Simulation summary

Compound, System, Method, Remark, Minimum Si–Si bond length [Å], Length of the longest silicon–silicon bond [Å], Bond length between surface Si and adsorbate O [Å]
H-terminated Si(100)-(2×1) (one H per dimer atom), "surface Si atom (bonded to 3 Si, and to O of the adsorbate; level with the adsorbate-free surface's top heavy atom) beside reacted benzaldehyde (turned into C7H7O (with H from the slab, on Si)), at a coverage of 0.85/nm²", r2SCAN+rVV10, other products may be lower, 2.36, 2.40, 1.65